Computed values

Task: estimate the r²SCAN result for LaLuS3 (Pnma).
Answer: magnetic moment per atom 0.00 μB/atom

Task: estimate the r²SCAN result for potassium beryllium antimonide (KBeSb) (#187).
Answer: magnetic moment per atom 0.00 μB/atom

Q: What does GGA-PBE give for lanthanum antimonide (LaSb) (#123)?
A: The magnetic moment per atom is 0.00 μB/atom.

Q: What does r²SCAN give for sodium palladium oxide (Na2Pd3O7) (#12)?
A: The magnetic moment per atom is 0.00 μB/atom.